bare (111)-oriented copper surface, surface Cu atom (bonded to 9 Cu, and to Sc of the adsorbate; level with the adsorbate-free surface's top heavy atom) beside intact adsorbed ScCp3, adsorbed at an areal density of 1.14/nm²; r2SCAN on r2SCAN+rVV10 geometries (remark: partly dissociated, with a bond stretched by over 18%); Bader charge of Cu (ground state) -0.19 e; Bader charge of Cu (with the core hole, counting its charge) 0.27 e